Nb2GdK3O8 (P-3m1), 155Gd Mössbauer parameters / DFT (r2SCAN) / isomer shift against a source in SmPd3 (Gd): 0.50 mm/s / quadrupole coupling (Gd): -4.11 mm/s / field gradient Vzz (Gd): -9.35 ×10²¹ V/m² / field gradient's asymmetry (Gd): 0.00
Ni2GdSiH (Cmcm), 155Gd Mössbauer parameters / DFT (r2SCAN) / isomer shift against a source in SmPd3 (Gd): 0.43 mm/s / quadrupole coupling (Gd): -5.35 mm/s / field gradient Vzz (Gd): -12.1 ×10²¹ V/m² / field gradient's asymmetry (Gd): 0.97
GdLa2SbO7 (Imma), 155Gd Mössbauer parameters / DFT (r2SCAN) / isomer shift against a source in SmPd3 (Gd): 0.47 mm/s / quadrupole coupling (Gd): 10.97 mm/s / field gradient Vzz (Gd): 24.9 ×10²¹ V/m² / field gradient's asymmetry (Gd): 0.38
InMgGd (P-62m), 155Gd Mössbauer parameters / DFT (r2SCAN) / isomer shift against a source in SmPd3 (Gd): 0.44 mm/s / field gradient's asymmetry (Gd): 0.94
BeGdKSe3 (Cmcm), 155Gd Mössbauer parameters / r2SCAN+rVV10 / isomer shift against a source in SmPd3 (Gd): 0.50 mm/s / quadrupole coupling (Gd): 3.69 mm/s / field gradient Vzz (Gd): 8.39 ×10²¹ V/m² / field gradient's asymmetry (Gd): 0.27
GdLi8O6 (R-3), 155Gd Mössbauer parameters / DFT (r2SCAN) / isomer shift against a source in SmPd3 (Gd): 0.16 mm/s / quadrupole coupling (Gd): -4.71 mm/s / field gradient Vzz (Gd): -10.7 ×10²¹ V/m² / field gradient's asymmetry (Gd): 0.00
RuCrGdO6 (Cc), 155Gd Mössbauer parameters / DFT (r2SCAN) / isomer shift against a source in SmPd3 (Gd): 0.54 mm/s / quadrupole coupling (Gd): -3.33 mm/s / field gradient Vzz (Gd): -7.56 ×10²¹ V/m²
Tc3GdO12 (R3c), 155Gd Mössbauer parameters / DFT (r2SCAN) / isomer shift against a source in SmPd3 (Gd): 0.56 mm/s / quadrupole coupling (Gd): 5.13 mm/s / field gradient Vzz (Gd): 11.7 ×10²¹ V/m² / field gradient's asymmetry (Gd): 0.00